We ran r2SCAN on CFe2Ho2Si2 [C2/m] (remark: metallic, and in good metals electrons carry most of the heat) and found that its bulk-to-shear modulus ratio is 1.39, its longitudinal wave speed cL is 5.28 km s⁻¹, its shear-wave speed cs is 3.20 km s⁻¹, its average sound velocity is 3.54 km s⁻¹, its Debye temperature is 423 K and its minimum lattice thermal conductivity κ_min is 1.1 W/m-K. We ran r2SCAN+U on CuMgO7P2 [P-1] and found that its Néel temperature TN is 8.8 K, its mean-field transition temperature TMF is 16 K, its Curie–Weiss θ is -15 K, its energy span of the magnon dispersion is 8.6 meV, its fastest spin-wave speed is 6.5 km s⁻¹ and its spin-wave velocity along the slowest direction is 0.77 km s⁻¹. We ran r2SCAN+rVV10 on C16H14N4S2 [Pc] and found that its effective mass of electrons along the crystallographic b axis is 1.3 mₑ, its me* (12° from a*) is 1.6 mₑ and its conduction-band effective mass at 12° from the c axis is 9.8 mₑ. We ran r2SCAN on Pt2SrZn2 [I4/mmm] and found that its 400–700 nm absorption cross section per volume of a sphere in water in the small-particle limit is 25 μm²/μm³ and its 700–1350 nm absorption cross section per volume of a sphere in water in the small-particle limit is 3.2 μm²/μm³. When K2Cr2O7 [C2/c] is calculated with HSE06, the calculated electronic band gap is 4.23 eV. When C13H21ClO4 [P-1] is calculated with r2SCAN+rVV10, the energy offset between the first and second valence bands is 0.00 eV. When RbPbTaS4 [P21/m] is calculated with r2SCAN+rVV10, the Vzz(Ta) is -8.35 ×10²¹ V/m², the tantalum electric field gradient (EFG) asymmetry parameter is 0.54, the abs(CQ) for Ta is 640 MHz and the highest nuclear quadrupole resonance frequency of tantalum is 133 MHz. We ran r2SCAN on Al2BaZn2 [I4/mmm] and found that its lightness in the CIE L*a*b* color space is 78, its a* (CIELAB colour) is 0.00, its CIELAB b* (+ yellow, − blue) is 0.00 and its C* is 0.00. When Ag2Mg4Rh [R-3m] is calculated with r2SCAN, the average Bader volume of Mg is 7.1 Å³, the average Bader volume of Rh is 29.6 Å³ and the average Bader volume of Ag is 36.8 Å³. We ran r2SCAN on CoMgRhZr [P4mm] and found that its 400–700 nm absorption cross section per volume of a sphere in water in the small-particle limit is 15 μm²/μm³ and its 700–1350 nm absorption cross section per volume of a sphere in water in the small-particle limit is 5.3 μm²/μm³. When Be2Cl8KSc [R-3] is calculated with r2SCAN+rVV10, the NN Be–Cl separation is 1.93 Å, the NN Sc–Cl separation is 2.49 Å and the NN K–Cl separation is 3.47 Å. When Ag5Cu [C2/m] is calculated with r2SCAN, the N_3d(EF) of Cu in states/(eV·Cu atom) is 0.080 and the N_4d(EF) of Ag in states/(eV·Ag atom) is 0.040. We ran r2SCAN+rVV10 on Ba2MgNpS5 [Cmc21] and found that its ΔHf is -2.11 eV/atom. We ran r2SCAN on Ga8Pt6Si [R-3] and found that its single-crystal elastic constant C15 is 2.2 GPa. We ran r2SCAN+SOC on B2H8KNa [R-3m] and found that its VB spin splitting is 0.00 meV, its k-linear spin-splitting coefficient of the valence band is 0.00 eV Å, its conduction-band spin splitting Δc is 0.00 meV and its CB spin-splitting coefficient α is 0.00 eV Å. We ran r2SCAN on Ba2F6ORh [Cc] and found that its conduction-band effective mass along c is 0.45 mₑ. When HfTcCoSn [F-43m] is calculated with r2SCAN, the avg. Bader charge (Hf) is 1.47 e, the avg. Bader charge (Tc) is -0.99 e, the avg. Bader charge (Co) is -0.58 e and the avg. Bader charge (Sn) is 0.10 e. We ran r2SCAN on EuTa2O6 [P4/mmm] and found that its single-crystal elastic constant C11 is 443 GPa, its single-crystal elastic constant C12 is 72.4 GPa, its single-crystal elastic constant C13 is 124 GPa, its single-crystal elastic constant C33 is 447 GPa, its single-crystal elastic constant C44 is 58.0 GPa and its single-crystal elastic constant C66 is 83.8 GPa. When B4Ca3N3Ni4 [I4/mmm] is calculated with r2SCAN, the average Bader volume of Ca is 11.5 Å³, the average Bader volume of Ni is 12.4 Å³, the average Bader volume of B is 6.5 Å³ and the average Bader volume of N is 15.3 Å³. We ran r2SCAN+U on CoF3Li2O [P41] and found that its atomic volume is 10.1 Å³/atom. We ran r2SCAN+rVV10 on InCrTe2 [R3m] and found that its Cr spin moment magnitude (with SOC) is 3.37 μB. When SbSeBr [Pnma] is calculated with r2SCAN+rVV10, the Vzz(Br) is -18.7 ×10²¹ V/m², the bromine electric field gradient (EFG) asymmetry parameter is 0.48, the abs(CQ) for Br is 140 MHz and the highest nuclear quadrupole resonance frequency of bromine is 72.5 MHz. When Ba2Au4Ge3Sb [P-4m2] is calculated with r2SCAN, the wavelength of the dip in reflectivity is 590 nm and the reflectivity at the bottom of the spectral dip is 45 %. We ran r2SCAN on NaBi3O2(PO4)2 [P1] and found that its calculated minimum vertical band gap in the presence of SOC is 3.33 eV.